Computed values

Formula, Space group, Case, Method, Formation energy from the elements [eV atom⁻¹]
NiMgO3, C2/m, -, r2SCAN+rVV10, -1.77
W3HfN6, P6_3/mcm, -, r2SCAN, -0.84
ZnCdSeS, P222, -, r2SCAN, -0.83
PtK2C2, P-3m1, -, r2SCAN, -0.18
K2Si2H7, R3, -, r2SCAN, -0.15
Zr3AlGe2Si3, Cmcm, -, r2SCAN, -0.65
AuNb2B3, Cmcm, -, r2SCAN, -0.63
AlCu2S3, Cc, -, r2SCAN, -0.75
MoY6LaSi8O28, P1, -, r2SCAN, -3.34
V4CuS8, F-43m, -, r2SCAN, -1.02
BeHgSe2, I-42d, -, r2SCAN, -0.57
CoGe, P-62m, -, r2SCAN, -0.07
Au2Sc2B3, P-3m1, non-spin-polarized, r2SCAN, -0.66
InTlP2, I-42d, -, r2SCAN+rVV10, -0.09
NbBaF7, Pa-3, -, PBEsol, -3.47
PdBa3O4, Pmmm, -, r2SCAN, -2.34
Bi3O2SeSI, P4nc, -, r2SCAN+rVV10, -0.87
YCu3O6, C2/m, -, r2SCAN+U+rVV10, -1.39
Pt2CsGe, P6_3/mmc, -, r2SCAN, -0.34
Ni9O10, C2/m, -, r2SCAN+U, -1.14
SnAlCuLiRbS5, P222_1, -, HSE06, -0.97
Th2CsAsP2, P-3m1, -, r2SCAN+rVV10, -1.34
Al2Mg2Se5, P-3m1, -, r2SCAN+rVV10, -1.21
SrLiSb, Pnma, -, r2SCAN+rVV10, -1.14
Ta2HgPS2, P-6m2, -, r2SCAN, -0.93
BaTi4O6, P4/mmm, -, r2SCAN+U, -2.93
PbRb8Br7, P-43m, -, r2SCAN+rVV10, -1.76
Cu3NaO4, Pmmm, -, r2SCAN, -0.96
Ba3LaNi8SiAs7, P4mm, -, r2SCAN, -0.74
Rb2Ba22Si8O39, P4/m, -, r2SCAN, -3.08
Al2PtLi2, R-3m, -, PBEsol, -0.69
YLaGe2, Pmn2_1, -, PBEsol, -0.91